Calculated properties

Mn at the interface of a Σ13 (510)[001] symmetric tilt bicrystal of fcc Cu, substituted for Cu, areal solute concentration 3.07 atoms/nm² by PBEsol + Landauer transport (remark: the same calculation in r2SCAN missed its lab check on pure metals' clean boundaries; what a magnetic solute adds depends strongly on the functional; may not be converged) -> AR_↑ 0.253 fΩ m², RA of the spin-down channel alone 0.432 fΩ m²
gas-phase dissociative electron attachment e⁻ + PH2(iPr) → PH(iPr) + H⁻ by r2SCAN-D4//ωB97X-D3(BJ) (remark: not checked against measurements) -> thermodynamic energy threshold E<sub>thr</sub> at 0 K 2.62 eV